| Crystal | Symmetry | Functional | Remark | net magnetic moment μ [μB per atom] |
|---|---|---|---|---|
| rhombohedral Al3 Cu1 Sc2 | #166 | r2SCAN | the magnetic order is undecided | 0.00 |
| tetragonal As4 Be1 Ge2 Hg1 | #82 | r²SCANh | - | 0.00 |